{"formula": "amorphous InGaZnO4 cooled from the melt at 270 K/ps", "case": "In atom (bonded to 6 O at 2.08 to 2.36 Å), defect-free, quenched sample 7", "xc": "LAK on r²SCAN geometries", "remark": "such values missed their lab check, which had only other elements; a learned potential made the glass; the sign means little, as η is near 1", "¹¹⁵In nuclear quadrupole coupling constant (C_Q) [MHz]": 182}